Calculated properties

PBEsol (partly with r2SCAN force constants) + T-matrix and Boltzmann transport gives an Asᵢ center in zincblende boron phosphide (charge +1, no free-carrier scattering, 1e20 defects/cm³) (remark: the same calculation in r2SCAN missed its lab check on dopants that give free carriers; from a small supercell, whose images affect the defect strongly) a mean defect-induced phonon scattering rate at 1.5 THz of 0.59 ns⁻¹, a mean defect-induced phonon scattering rate at 2 THz of 2.7 ns⁻¹, a mean defect-induced phonon scattering rate at 3 THz of 160 ns⁻¹, a mean defect-induced phonon scattering rate at 4 THz of 320 ns⁻¹, a mean defect-induced phonon scattering rate at 6 THz of 150 ns⁻¹ and a mean defect-induced phonon scattering rate at 8 THz of 130 ns⁻¹.
HSE06 (partly with r2SCAN force constants) + T-matrix and Boltzmann transport gives W on Si's site in diamond cubic Si (space group Fd-3m) (charge -1, 1 unpaired electron, no free-carrier scattering, 1e20 defects/cm³) (remark: the same calculation in r2SCAN missed its lab check on dopants that give free carriers; leaves out scattering by the defect's spin or reorientation; from a small supercell, whose images affect the defect strongly; the force constants are rough) a mean defect-induced phonon scattering rate at 1 THz of 1.3 ns⁻¹, a mean defect-induced phonon scattering rate at 1.5 THz of 12 ns⁻¹, a mean defect-induced phonon scattering rate at 2 THz of 220 ns⁻¹, a mean defect-induced phonon scattering rate at 3 THz of 110 ns⁻¹, a mean defect-induced phonon scattering rate at 4 THz of 150 ns⁻¹ and a mean defect-induced phonon scattering rate at 6 THz of 110 ns⁻¹.
r2SCAN + T-matrix and Boltzmann transport predicts that a Sn_{C} center in beta-silicon carbide (charge +2, 2 unpaired electrons, no free-carrier scattering, 1e20 defects/cm³) (remark: this method missed its lab check on dopants that give free carriers; the defect's scattering is probably a little low; leaves out scattering by the defect's spin or reorientation; rough, as its electronic state depends on the k-points) has a mean defect-induced phonon scattering rate at 2 THz of 3.0 ns⁻¹, a mean defect-induced phonon scattering rate at 3 THz of 240 ns⁻¹, a mean defect-induced phonon scattering rate at 4 THz of 330 ns⁻¹, a mean defect-induced phonon scattering rate at 6 THz of 160 ns⁻¹, a mean defect-induced phonon scattering rate at 8 THz of 220 ns⁻¹ and a mean defect-induced phonon scattering rate at 12 THz of 150 ns⁻¹.
PBEsol (partly with r2SCAN force constants) + T-matrix and Boltzmann transport predicts that a Zn_{C} center in cubic diamond (carbon) (neutral, 2 unpaired electrons, 1e20 defects/cm³) (remark: the same calculation in r2SCAN missed its lab check; leaves out scattering by the defect's spin or reorientation; rough, as its spin state depends on the k-points) has a mean defect-induced phonon scattering rate at 4 THz of 610 ns⁻¹, a mean defect-induced phonon scattering rate at 6 THz of 66 ns⁻¹, a mean defect-induced phonon scattering rate at 8 THz of 360 ns⁻¹, a mean defect-induced phonon scattering rate at 12 THz of 270 ns⁻¹, a mean defect-induced phonon scattering rate at 16 THz of 160 ns⁻¹ and a mean defect-induced phonon scattering rate at 24 THz of 130 ns⁻¹.
r2SCAN + T-matrix and Boltzmann transport gives As on Ga's site in ZnInGaO4 (space group R3m) (ordered model, charge +2, no free-carrier scattering, 1e20 defects/cm³) (remark: this method missed its lab check on dopants that give free carriers; the defect's scattering is probably a little low; the real, disordered material conducts heat much less well) a mean defect-induced phonon scattering rate at 0.5 THz of 0.0080 ns⁻¹.